Crystal	System	Method	Remark	Result
amorphous oxide with a metal composition of In:Ga:Zn = 2:3:1	O atom (bonded to 1 In and 2 Ga; to 2 In and 1 Ga without the defect; 3.95 Å from the defect) at an O vacancy holding one H (charge +1; as H on metal; the missing O was bonded to 1 In, 2 Ga and 1 Zn; nearest metals Ga at 2.0 Å, Zn at 2.1 Å, In at 2.3 Å, Ga at 2.4 Å and Ga at 3.4 Å)	HSE06 on r2SCAN geometries	such values missed their lab check; a learned potential made the glass; includes a lasting rearrangement of the glass	¹⁷O quadrupolar coupling constant C_Q -4.18 MHz
amorphous oxide with a metal composition of In:Ga:Zn = 2:1:3	O atom (bonded to 1 Ga and 3 Zn; 3.88 Å from the defect) at two interstitial H from a split H2 (charge 0; as one H on metal and a hydroxyl; the metals nearest to either H are Zn at 1.7 Å, Zn at 1.8 Å, Zn at 2.2 Å, In at 2.6 Å and In at 2.8 Å)	HSE06 on r2SCAN geometries	such values missed their lab check; a learned potential made the glass	¹⁷O quadrupolar coupling constant C_Q -1.65 MHz
a-In-Zn-O (cation ratio In:Zn = 1:2)	O atom (bonded to 2 In and 2 Zn; to 2 In and 1 Zn without the defect; 2.81 Å from the defect) at interstitial H (charge -1; as H on metal; nearest metals In at 1.9 Å, In at 2.0 Å, Zn at 2.8 Å, In at 2.9 Å and Zn at 3.1 Å)	LAK on r2SCAN geometries	such values missed their lab check; a learned potential made the glass; usually not the lowest form at this charge	¹⁷O quadrupolar coupling constant C_Q -1.05 MHz
a-In-Zn-O (cation ratio In:Zn = 2:1)	O atom (bonded to 1 In and 2 Zn; 2.89 Å from the defect) at an O vacancy holding one H (charge +1; as H on metal; the missing O was bonded to 3 In and 1 Zn; nearest metals In at 2.1 Å, Zn at 2.4 Å, In at 2.6 Å, In at 2.7 Å and In at 3.0 Å)	r²SCAN	such values missed their lab check; a learned potential made the glass; includes a lasting rearrangement of the glass	¹⁷O quadrupolar coupling constant C_Q 2.21 MHz; quadrupole asymmetry parameter η 0.89
amorphous In-Ga-Zn oxide (In:Ga:Zn = 1:2:1)	O atom (bonded to 3 In and 1 Ga at 1.97 to 2.24 Å), defect-free, quenched sample 8	r2SCAN with semicore states	such values missed their lab check; a learned potential made the glass	¹⁷O quadrupolar coupling constant C_Q 2.11 MHz
a-In-Ga-O (cation ratio In:Ga = 1:5)	O atom (bonded to 3 Ga; 3.32 Å from the defect) at an O vacancy (charge 0; the missing O was bonded to 4 Ga; nearest metals Ga at 1.5 Å, Ga at 2.0 Å, Ga at 2.3 Å, Ga at 2.4 Å and Ga at 3.3 Å)	LAK on r2SCAN geometries	such values missed their lab check; a learned potential made the glass; the sign means little, as η is near 1	¹⁷O quadrupolar coupling constant C_Q -4.87 MHz
a-In-Zn-O (cation ratio In:Zn = 1:5)	O atom (bonded to 1 In and 3 Zn at 1.95 to 2.25 Å), defect-free, melt-quenched sample 3	LAK on r2SCAN geometries	such values missed their lab check; a learned potential made the glass	¹⁷O quadrupolar coupling constant C_Q 3.59 MHz
a-In-Zn-O (cation ratio In:Zn = 1:1)	O atom (bonded to 3 In and 1 Zn; 2.80 Å from the defect) at interstitial H (charge +1; as a hydroxyl; nearest metals Zn at 2.3 Å, Zn at 2.3 Å, Zn at 2.6 Å, In at 2.6 Å and In at 2.8 Å)	HSE06 on r2SCAN geometries	such values missed their lab check; a learned potential made the glass	¹⁷O quadrupolar coupling constant C_Q -3.63 MHz